Computed values

Within LAK on r²SCAN geometries, an In atom (neighbours O at 2.05, 2.09, 2.16, 2.32 and 2.39 Å; nearest metal Zn at 2.77 Å; 2.05 Å from the defect) at an O vacancy (charge +1; the missing O was bonded to 3 In and 1 Zn; nearest metals Zn at 1.9 Å, In at 2.1 Å, In at 2.6 Å, In at 2.6 Å and In at 3.2 Å) in amorphous In-Ga-Zn-O (In:Ga:Zn = 2:1:3) (remark: not checked against measurements; a learned potential made the glass; it may ionize in a larger cell; the isotropic part lacks core polarization; this form is never the stable one in HSE06) is found to have an isotropic hyperfine constant A_iso of ¹¹⁵In of 1220 MHz, a principal value of A(¹¹⁵In) with the smallest magnitude of 1137 MHz, a principal hyperfine parameter A_ii of ¹¹⁵In (second largest in magnitude) of 1143 MHz and a ¹¹⁵In hyperfine coupling tensor principal component (largest in magnitude) of 1381 MHz.